First-principles data

## ZnFe6Ge [P2/m]
PBE results
mean Ge-site bond distance (CN = 14): 2.702 Å